Simulation summary

Formula	Symmetry	System	Functional	Remark	Result	lab value
Ru2Al3	I4/mmm	(001) slab, 7.2 Å film	PET-OMat-S (machine-learned potential)	-	surface energy 1.21 J/m2	-
AgCuIn4	I422	-	PBE+D3	doubtful: it includes the strain energy of another functional's geometry	energy of formation -0.02 eV/atom	-
TiSi3C4	P3m1	-	DFT-PBEsol	-	energy of formation -0.17 eV/atom	-
HfSSe	-	two-dimensional (2D) nanosheet	DFT-PBE	-	electron affinity 5.74 eV	-
magnesium germanium nitride	R3m	-	DFT-r2SCAN	-	lattice constant a 3.199 Å; lattice constant c 16.15 Å; density 4.349 g/cm³; mean distance to the nearest neighbour 1.874 Å; shortest distance between two atoms 1.757 Å	MgGeN2 (Pna21): density = 4.41 g/cm³ (X-ray density, X-ray powder diffraction)
In5NP2As2	R3m	(11-20) slab, 6.2 Å film	PET-OMat-S (machine-learned potential)	-	surface energy 0.47 J/m2	-
ScCoTe	F-43m	(110) surface, 8.4 Å film	DFT-PBEsol	-	electron affinity 3.49 eV	-
Y2ScGaN4	C2/m	-	DFT-PBEsol	-	mean electron mass 0.27 m_e	-
Hf3CN2	P-3m1	S_N, 1 in 8	DFT-PBE	-	density of states within about 0.4 eV of the Fermi level 0.259 states/eV per atom	-
LaRhGe3	I4mm	(100) slab, 4.4 Å film	MS2	-	density of states within about 0.2 eV of the Fermi level 0.665 states/eV per atom	-
rammelsbergite (NiAs2)	Pnnm	(100) surface, 11.7 Å film	DFT (LDA)	-	work function 4.98 eV	-
PtNiSi2	Pmn2_1	(010) slab, 10.8 Å film	DFT-r2SCAN	-	density of states at the Fermi level 0.247 states/eV per atom	-